{"compound": "SnGe3Se2Te2", "space_group": "R3m", "system": "-0.75% uniaxial strain along [1-100]", "method": "r2SCAN+rVV10", "avg. transverse strain εT [%]": 0.278}
{"compound": "Mg2Sn3ZnO6", "space_group": "Pm, #6", "method": "rev-vdW-DF2", "remark": "doubtful", "orientationally averaged effective hole mass (harmonic average) [m_0]": 1.739}